First-principles data

AlB3N4 (P-6m2, #187), 4 GPa; rev-vdW-DF2; change in cell volume -12.12 %
ordered Sn0.5Ge0.5S (Cc, #9); rev-vdW-DF2; calculated density 4.634 g/cc; nearest-neighbor distance averaged over all atoms 2.503 Å; unit-cell edge length a 7.752 Å; unit-cell parameter b 8.596 Å; unit-cell parameter c 10.99 Å; β (conventional cell) 90.80 deg
CsGeI2Br (Pmmm, #47), +1% [100] uniaxial strain; PBE; unit-cell edge length a 4.522 Å; unit-cell parameter b 5.523 Å; unit-cell parameter c 8.184 Å; calculated density 4.381 g/cc; nearest-neighbor distance averaged over all atoms 3.154 Å; minimum first-shell distance around Br 2.762 Å
ordered TiCl1.5I1.5 (Pm, #6); RPBE (remark: doubtful: it includes the strain energy of another functional's geometry); ΔEf -1.2 eV atom⁻¹
MnGa2GeO6 (P-6m2, #187); PBEsol; magnetic moment per atom 0.4 Bohr magnetons per atom
InAlSe3 (P63/mmc, #194); PBEsol; calculated energy band gap 0.0 eV
Ga2AlAs3 (Cm, #8); PBEsol; calculated density 4.750 g/cc; nearest-neighbor distance averaged over all atoms 2.454 Å; unit-cell edge length a 17.46 Å; unit-cell parameter b 4.012 Å; unit-cell parameter c 8.022 Å; β (conventional cell) 103.3 deg
ordered Sn0.125Si0.875 (Cm, #8); PBE; calculated direct band gap 0.558 eV
Ti4Fe2O (C2/m), +0.5% biaxial strain in the (001) plane; PBE (remark: doubtful); average DOS within approximately ±0.2 eV of the Fermi level 0.937 states/eV per atom; total energy per atom referenced to zero strain 0.455 meV per atom; average in-plane stress (tensile positive) 1.066 GPa
PtS (P42/mmc), -1.5% biaxial strain in the (100) plane; MACE-MPA-0 (machine-learned potential); minimum optical phonon frequency ω_min at the Γ point (imaginary modes negative) 90.59 cm^-1
W2MoSi6 (C222), +1.5% biaxial strain in the (001) plane; HSEsol; calculated energy band gap 0.3 eV
IrPtSi2 (P21/m, #11), -1.5% equibiaxial strain in (100); RPBE; average DOS within approximately ±0.2 eV of the Fermi level 0.154 states/eV per atom
Mo5Ag2 (Fmmm, #69), -0.75% equibiaxial strain in (001); EAM (force field); total energy per atom referenced to zero strain 2.106 meV per atom; average in-plane stress (tensile positive) -2.790 GPa
Hf3NbN4 (Cmmm, #65); PET-OMAD-S (machine-learned potential); cell volume per atom 11 Å³/atom
ScMoMnCo (P4mm, #99); PBEsol; ΔEf 0.0 eV atom⁻¹
TiSiO4 (F-43m, #216); PBEsol; cell volume per atom 21 Å³/atom